First-principles data

Compound, Symmetry, System, Functional, Remark, Result
quartz (silica), "P3221, trigonal", "Cu_i-C_O associate, overall spin moment 2 μB when the defect charge is +1, 1 μB when it is 0", DD-r²SCAN, the spin is unsure; one vibration describes it poorly; such values missed their lab check, "Huang–Rhys factor for lattice relaxation after the charge-state change 0 → +1, evaluated in charge state +1 54; ħΩ (charge +1, +1/0 configuration coordinate) 15 meV; Huang–Rhys factor for lattice relaxation after the charge-state change +1 → 0, evaluated in charge state 0 94; ħΩ (charge 0, +1/0 configuration coordinate) 12 meV; 0 K emission peak width (FWHM) for capture of a CBM electron by the +1 charge state 0.53 eV; emission bandwidth at 0 K for hole capture by a center of charge 0 0.49 eV"
hafnium oxide (HfO2), "Pca21, orthorhombic", "N_O, 3-coordinate O site, mean O–Hf bond length 2.10 Å, spin-only moments 0 μB (charge +3) and 1 μB (charge +2)", DD-r²SCAN, it has rearranged away from the named sites; a lower electronic state was found; one vibration describes it poorly; such values missed their lab check, "Huang–Rhys factor for lattice relaxation after the charge-state change +2 → +3, evaluated in charge state +3 33; ħΩ (charge +3, +3/+2 configuration coordinate) 71 meV; Huang–Rhys factor for lattice relaxation after the charge-state change +3 → +2, evaluated in charge state +2 110; ħΩ (charge +2, +3/+2 configuration coordinate) 35 meV"
4H-SiC, P63mc, "P on C's site next to interstitial H, on the hexagonal site of C, net spin 0 μB at charge +2 and 1 μB at charge +1, in a metastable form at charge +2", DFT-r2SCAN, one charge is never the lowest (negative U); the pair isn't bound at some charges; one vibration describes it poorly; such values missed their lab check, "Huang–Rhys factor for lattice relaxation after the charge-state change +1 → +2, evaluated in charge state +2 8.9; ħΩ (charge +2, +2/+1 configuration coordinate) 176 meV; ħΩ (charge +1, +2/+1 configuration coordinate) 75 meV"